Calculated properties

* hexagonal Al3Ir in P63/mmc, No. 194, free-standing [2-1-10] nanowire (d = 0.43 nm), 4 atoms per unit cell, composition Al3Ir: RPBE on rescaled r2SCAN geometries (remark: run without spin, though it may be magnetic) density of states at the Fermi level 0.766 states/(eV atom)
* amorphous InGaZnO_x (In/Ga/Zn molar ratio 2/3/1), Ga atom (bonded to 4 O; 3.37 Å from the defect) at interstitial H (charge -1; as a hydroxyl; nearest metals Zn at 2.4 Å, Zn at 2.5 Å, In at 2.6 Å, Ga at 2.9 Å and Ga at 3.3 Å): HSE06 on r2SCAN geometries (remark: such values missed their lab check; a learned potential made the glass; metals trap two of the electrons, and in HSE06 such forms are almost never as stable as charge +1; includes a lasting rearrangement of the glass) quadrupole coupling C_Q of ⁷¹Ga 24.0 MHz
* gas-phase reaction Si(CH3)2(NH2)2 + NH3 → Si(CH3)(NH2)3 + CH4: transition-state theory with Eckart tunneling on ωB97M-V//ωB97X-D3(BJ) (remark: this method missed its lab check on rates) log10 of the rate constant in cm³ molecule⁻¹ s⁻¹ (100 °C, high-pressure limit) -39.0, log10 of the rate constant in cm³ molecule⁻¹ s⁻¹ (200 °C, high-pressure limit) -33.9, log10 of the rate constant in cm³ molecule⁻¹ s⁻¹ (300 °C, high-pressure limit) -30.4, log10 of the rate constant in cm³ molecule⁻¹ s⁻¹ (400 °C, high-pressure limit) -28.0
* bare a-Al2O3, etch step NF3(g) → 2 F (each on 1 Al) + NF (on 2 Al and 2 O), with the surface's Al-O formed, and Al-O parted (NF3 breaking its N-F bond), supercell cross-section 1.11 nm²: r2SCAN+rVV10 (remark: one patch of a glass that a learned potential made; charges from the smooth valence density) total Bader charge of the atoms that came from the gas (at the transition state) -0.04 e, total Bader charge of the atoms that came from the gas (with the products adsorbed) -1.42 e
* reaction Mo(N(CH3)2)2N* → Mo(N(CH3)2)2* + N* on Mo/N-terminated β-Mo2N(001): rev-vdW-DF2 Mo-N distance in the transition state (breaking bond) 3.35 Å, magnitude of the transition state's imaginary frequency (rigid slab) 79 cm-1, net Bader charge on the adsorbate in the transition state -1.25 e, zero-point correction to the forward barrier -0.04 eV
* amorphous In-Ga-Zn oxide (In:Ga:Zn = 2:1:3), O atom (bonded to 1 In, 1 Ga and 1 Zn; 3.31 Å from the defect) at an O vacancy (charge 0; the missing O was bonded to 1 Ga and 2 Zn; nearest metals Ga at 1.4 Å, Zn at 1.5 Å, Zn at 2.1 Å, Zn at 3.1 Å and In at 3.5 Å): LAK on r2SCAN geometries (remark: such values missed their lab check; a learned potential made the glass) quadrupole coupling C_Q of ¹⁷O 2.97 MHz
* amorphous oxide of In and Zn in the atomic ratio 2:1, O atom (bonded to 3 In; 3.44 Å from the defect) at an O vacancy (charge 0; the missing O was bonded to 3 In; nearest metals In at 1.7 Å, In at 2.1 Å, In at 3.4 Å, In at 3.6 Å and In at 3.8 Å): LAK on r2SCAN geometries (remark: such values missed their lab check; a learned potential made the glass; it may ionize in a larger cell) quadrupole coupling C_Q of ¹⁷O 4.04 MHz
* bixbyite In2O3 in Ia-3, No. 206, Os substitutional on In, charge +3, spin 1, on the In site with 6 O at a mean 2.19 Å, about C2 symmetry, nucleus: Os with 6 O at 1.85 to 2.08 Å, part of the defect and with the most spin: PBEsol on HSE06 geometries (remark: transition-metal guests' couplings missed their lab check; the orbital term is left out, and may be large; the isotropic part lacks core polarization) axial ¹⁸⁹Os hyperfine coupling b (A∥ = a + 2b) 24.1 MHz
* polar α-In2Se3-type monolayer Ga2Se3 covered with a monolayer of GaSe, 1×1 on 1×1 supercell, polar layer strained to match, polarization pointing away from GaSe, which sits on the sixfold-coordinated side: optB86b-vdW (remark: not checked against measurements; sensitive to the choice of valence shells) interlayer binding energy 19.97 meV/Å², interlayer spacing between the facing atomic planes 3.120 Å
* hexagonal La2O3, complex of a Si substitutional on La and a N substitutional on O, charge +3, at a 4-fold site of O, C1 symmetry, local vibrational mode: the 3rd highest of 5, mainly a stretch of O-Si: RPBE at r2SCAN's lattice (remark: its lab check passed, but had no case like this) harmonic wavenumber 829 cm-1
* amorphous InGaZnO_x (In/Ga/Zn molar ratio 3/1/1), O atom (bonded to 3 In and 1 Zn at 2.10 to 2.23 Å), sample 8, generated by quenching, no defect introduced: r2SCAN meta-GGA (remark: such values missed their lab check; a learned potential made the glass) quadrupole coupling C_Q of ¹⁷O -2.62 MHz, field-gradient asymmetry η 0.46
* amorphous In-Ga-Zn oxide (In:Ga:Zn = 3:2:1), In atom (bonded to 5 O at 2.07 to 2.15 Å), defect-free, quenched sample 3: r2SCAN meta-GGA (remark: such values missed their lab check, which had only other elements; a learned potential made the glass) quadrupole coupling C_Q of ¹¹⁵In 195 MHz, field-gradient asymmetry η 0.61
* cubic C in Fd-3m, No. 227, substitutional Ru impurity, defect charge +1, spin moment 1 μB, 1×10²⁰ defects per cm³, phonon-electron scattering not included: r2SCAN + T-matrix and Boltzmann transport (remark: this method missed its lab check on dopants that give free carriers; leaves out scattering by the defect's spin or reorientation; rough, as its electronic state depends on the k-points; sensitive to a small gap between the defect's levels) lattice thermal conductivity at 200 K 649 W/(m K), lattice thermal conductivity at 400 K 443 W/(m K), lattice thermal conductivity at 600 K 401 W/(m K)
* ordered In0.5Ga0.5As, In primary knock-on atom (PKA), CuAu-type ordered zincblende, As_4 first-neighbour shell, 144 atoms, T = 0 K, direction about 3° from [111] and 2° to the closest bond, passing 0.1 Å from the As atom 2.6 Å ahead, one MD run with a 10.9 eV recoil: HSE06 on r2SCAN geometries (remark: not checked against measurements) energy stored in the relaxed damage 5.66 eV
* W Σ7 (321)[-111] symmetric tilt GB (bcc) containing H, solute coverage of one atom per 0.94 nm²: DFT (PBEsol) (remark: only its sign in r2SCAN was checked against measurements) Rice-Wang change in the work of separation per solute atom (negative if embrittling) (solute left where the cleavage finds it) -0.54 eV
* amorphous oxide of In and Zn in the atomic ratio 5:1, In atom (bonded to 4 O and 1 H; to 4 O without the defect; 1.94 Å from the defect) at interstitial H (charge -1; as H on metal; nearest metals In at 1.8 Å, In at 1.9 Å, In at 2.1 Å, Zn at 3.1 Å and In at 3.4 Å): r2SCAN meta-GGA (remark: such values missed their lab check, which had only other elements; a learned potential made the glass; the structure isn't a minimum in HSE06; usually not the lowest form at this charge) quadrupole coupling C_Q of ¹¹⁵In -188 MHz, field-gradient asymmetry η 0.72
* monoclinic HfO2 in P21/c, No. 14, complex of a W substitutional on Hf and a Ba substitutional on Hf, charge -1, spin 1/2, about C1 symmetry, nucleus: Hf with 7 O at 2.06 to 2.19 Å, 3.24 Å from the atom with the most spin: r2SCAN on HSE06 geometries net spin on the atom (in its Voronoi cell) 0.005 electrons
* cubic TaN in Fm-3m, No. 225, freestanding 0.88 nm (100) film, 4-monolayer film, J ∥ [011], 300 K: r2SCAN meta-GGA (remark: not checked against measurements) ballistic conductance per width 16.9 G₀/nm, ballistic conductance per cross-sectional area 1.49 ×10¹⁵ S/m², ratio to the bulk's ballistic conductance per area 0.906, ratio to the bulk's conductivity (at the same constant relaxation time) 0.804
* hydroxylated anatase TiO2(001) surface with a terminal OH density of 4.7 nm⁻², reaction O-H* + AlMe2(OiPr) → O-AlMe(OiPr)* + CH4 (first ligand exchange), periodic surface cell, 1.28 nm²: rev-vdW-DF2//r2SCAN+rVV10 (remark: not checked against measurements) adsorption energy before reaction (negative if bound) -1.86 eV, reaction energy (from the separated reactants to the separated products) -2.64 eV, reaction energy (from the separated reactants to the separated products, at the best site found) -3.30 eV, reaction energy (from the separated reactants to the adsorbed products, before desorption) -2.79 eV, desorption energy of the gaseous product 0.15 eV
* p(2×2) asymmetric-dimer reconstruction of clean Ge(100), C atom (bonded to H, 2 C and Hf; one of 5 alike) of intact adsorbed HfCp(NMe2)3, at a coverage of 0.78/nm²: r2SCAN+rVV10 (remark: partly dissociated, with a bond stretched by over 18%) bond length C-H 1.08 Å, shortest bond length C-C 1.41 Å, longest bond length C-C 1.42 Å, bond length C-Hf 2.46 Å, height above the adsorbate-free surface's top heavy atom 4.4 Å
* Zr in P63/mmc, Fe migration by the vacancy mechanism, on Zr's site, paired with a vacancy of Zr: r2SCAN meta-GGA (remark: this method missed its lab check on differences between solutes) activation energy of diffusion with equilibrium vacancies 3.12 eV, activation energy of diffusion at a fixed vacancy concentration 0.83 eV
* α-PdCl2 (110) surface, ligand transfer Cl* + Hacac → acac* + HCl, which hands acac to a top Pd atom (originally bonded to 4 Cl), 1.55 nm^2 surface supercell: HSE06-D3(BJ)//r2SCAN+rVV10 (remark: r2SCAN+rVV10 missed its lab check on barriers; a lower path may exist; the saddle may be that of another motion) activation barrier (from the adsorbed state) 2.79 eV, transition-state energy (relative to the separated reactants) 2.09 eV, reverse barrier (from an intermediate) 0.02 eV
* Mo(110) with no preadsorbed species, loss peak (mostly the umbrella of CH3 bonded to C; the lower in wavenumber of 2 such) in the infrared difference spectrum (after less before, reacting groups only, field normal to the surface, 20 cm-1 line width) of the step Et* → CH2=CH2* + H* (earlier: Et is adsorbed alone), supercell cross-section 1.1 nm²: r2SCAN+rVV10 (remark: not checked against measurements; the product may have lower forms) infrared intensity lost (per cell, as that of one line of the same height) 3.5 km/mol
* Si-C bond oxidation by H2O2(aq) (low-k organosilicate, cluster model Si(OSiH3)(OH)2-CH3), 3 additional explicit water molecules, 1 M etchant, stepwise oxidation: r2SCAN-D4/SMD//B3LYP-D4 (remark: this method missed its lab check) Gibbs energy barrier at 25 °C (largest rise from the reactants or any minimum reached first) 113.6 kJ/mol, log10 of the Eyring rate per bond in s⁻¹ (25 °C, 1 mol/L of etchant) -7.1
* 6-atom Mg cluster on the bare InP(110) surface, best structure from the search, no reaction with the substrate: HSE06+D3(BJ)//r2SCAN+rVV10 (remark: the same calculation in r2SCAN+rVV10 missed its lab check; a larger cell may hold a lower, longer shape; the flat form isn't level) binding energy per atom against free atoms (positive if bound) 1.79 eV
* parallel bilayer van der Waals heterostructure of CdCl2 on ZrSe2 undergoing interlayer sliding from AbC AbC to AbC BcA, stacking written from the bottom layer up, anion sites capitalized, lattice mismatch fully accommodated by strain: HSE06-D3(BJ) on r2SCAN+rVV10 geometries (remark: not checked against measurements) change in the electrostatic potential step (vacuum above minus below) -34.6 mV, switchable 2D polarization (half the magnitude of the change in the vertical dipole per area) 0.153 pC/m
* HfF4(100) with one added HfF4 unit, reaction HfI2* + F* + SiI4(g) → HfI3* + SiFI3(g) at the added Hf atom (originally bonded to 6 F), 1.52 nm² cell: r2SCAN+rVV10 (remark: not checked against measurements) reaction energy of the ligand's uptake -0.10 eV
* ZrS2-supported SnSSe layer (S-Sn-Se upward) in AbC AcB registry, stacking written from the bottom layer up, anion sites capitalized, lattice mismatch fully accommodated by strain: rev-vdW-DF2 with spin-orbit coupling (remark: not checked against measurements) valence band maximum relative to the vacuum above (at Γ) -5.869 eV, share of the valence band maximum on layer 1 from the bottom 0.00 %, share of the valence band maximum on layer 2 from the bottom 100 %, conduction band minimum relative to the vacuum above (at M) -5.249 eV, share of the conduction band minimum on layer 1 from the bottom 3 %, share of the conduction band minimum on layer 2 from the bottom 97 %
* substitutional Sn on the Si site near the Si(001) surface covered with Si4O5N2, 1.2 Å into the amorphous Si4O5N2 from interface 2, at a site bonded to 1 N + 3 O, Fermi level at the VBM of Si, against grey Sn and Si: HISS (remark: one site in one model; includes a wider rearrangement of the stack; a hybrid's energy for a metal is a doubtful reference; not checked against measurements) formation energy (charge 0) 3.66 eV, formation energy (charge -2) 8.22 eV
* amorphous oxide of Ga and Zn in the atomic ratio 1:2, O atom (bonded to 3 Zn; 3.87 Å from the defect) at interstitial H (charge -1; as H on metal; nearest metals Zn at 1.6 Å, Zn at 1.7 Å, Zn at 2.0 Å, Zn at 2.7 Å and Zn at 3.4 Å): r2SCAN meta-GGA (remark: such values missed their lab check; a learned potential made the glass; usually not the lowest form at this charge) quadrupole coupling C_Q of ¹⁷O 4.95 MHz, field-gradient asymmetry η 0.27
* gaseous CoO2, name: cobalt dioxide: G0W0@ωB97X-D3(BJ)//ωB97X-D3(BJ) (remark: not checked against measurements; a ground state's spin is unsure; spin-contaminated) binding energy of occupied level 1 (counted from the highest, with levels of like energy grouped) 11.0 eV, binding energy of occupied level 2 (counted from the highest, with levels of like energy grouped) 11.5 eV, binding energy of occupied level 3 (counted from the highest, with levels of like energy grouped) 12.0 eV, binding energy of occupied level 4 (counted from the highest, with levels of like energy grouped) 12.0 eV, binding energy of occupied level 5 (counted from the highest, with levels of like energy grouped) 12.3 eV, binding energy of occupied level 6 (counted from the highest, with levels of like energy grouped) 12.3 eV
* gaseous LaF2, name: lanthanum difluoride: binary-encounter-Bethe (BEB) theory on G0W0 levels//ωB97X-D3(BJ) (remark: not checked against measurements) peak total electron-impact ionization cross section 8.39 Å², electron energy at the peak of the ionization cross section 78 eV